Calculated properties

BaMn2Al9 (space group P6/mmm) was studied in r2SCAN meta-GGA, where its highest magnetic moment on any atom equals 1.96 Bohr magnetons, its net magnetization equals 0.20 T, its magnitude of the spin polarisation of the Fermi-level density of states equals 41 % and its energy change from FM to the most stable non-FM ordering equals 40 meV per magnetic atom.

Sr2ZnF6 (space group Ccce) was studied in r2SCAN meta-GGA, where its formation enthalpy equals -3.7 eV/atom.